First-principles data

A slab model of the (100) surface of Ag4Zn5 (about 8 Å thick ({110} on the underlying cubic axes), with Mg for the outermost Ag) was studied in HSE06, where its vacuum work function equals 3.63 eV.
Within optPBE-vdW, the (010) surface of Mg6Pd5Sn (Immm) (10.0 Å film) is found to have a vacuum work function of 3.47 eV.
A freestanding sheet of HfSTe5Zr2 (Cm) (2 layers) was studied in rev-vdW-DF2, where its vacuum work function equals 5.10 eV.
Within LDA, a (010) slab of Nb2Se4V (C2/m) (6.9 Å film) (remark: not the ground state) is found to have a vacuum work function of 4.73 eV.
The (100) surface of CaRu2As2 (I4/mmm) (8.3 Å film) was studied in HSE06, where its vacuum work function equals 4.17 eV.
A (001) film of Ca2ScO3 (about 10 Å thick ({110} on the underlying cubic axes)) was studied in HSE06, where its vacuum work function equals 3.41 eV.
Within PBEsol, a (110) slab of MoNb2Ti (Fm-3m) (4.5 Å film) is found to have a vacuum work function of 4.44 eV.
Within HSE06, a (001) slab of Au2Cu5Pd4 (C2/m) (11.6 Å film) is found to have a vacuum work function of 4.56 eV.
Within PBEsol, a (010) slab of PdTa5 (Cmmm) (6.7 Å film) is found to have a vacuum work function of 4.75 eV.
A (110) film of MgIrZn (about 9 Å thick, with Cd for the outermost Mg) was studied in r²SCAN, where its vacuum work function equals 4.60 eV.
Within HSE06, a (110) slab of Ca2LaNi (P4mm) (5.0 Å film) is found to have a vacuum work function of 2.73 eV.
Within HSE06, a (110) slab of Bi4SeY5 (I4/m) (13.7 Å film) is found to have a vacuum work function of 3.64 eV.